Calculated properties

## Cd3Hg2S4Te (Imm2), (100)-plane biaxial strain: +3%
Stillinger-Weber (force field) results
remark: without LO-TO splitting
ω_max(Γ): 358 cm^-1

## ordered Cd0.8Hg0.2Te (R3m), +3% shear, axes [11-20] and [0001]
PET-MAD-S 1.6 (machine-learned potential) results
remark: without LO-TO splitting
ω_max(Γ): 158 cm^-1

## BaCuSnSb (Cmcm)
MACE-MPA-0 (machine-learned potential) results
remark: without LO-TO splitting
ω_max(Γ): 153 cm^-1

## LiHS (Ama2)
DFT-PBEsol results
remark: without LO-TO splitting
ω_max(Γ): 2532 cm^-1